crystal & system & theory & remark & quadrupole coupling C_Q of ¹⁷O [MHz] \\
\hline
amorphous InGaZnO4 & O atom (bonded to 3 In and 1 Zn; to 2 In and 1 Zn without the defect; 2.65 Å from the defect) at an O vacancy holding two H (charge 0; as two H on metals; the missing O was bonded to 2 In and 1 Zn; nearest metals In at 2.0 Å, In at 2.4 Å, Zn at 3.2 Å, Ga at 3.3 Å and Ga at 3.6 Å) & LAK on r2SCAN geometries & such values missed their lab check; a learned potential made the glass & 2.14 \\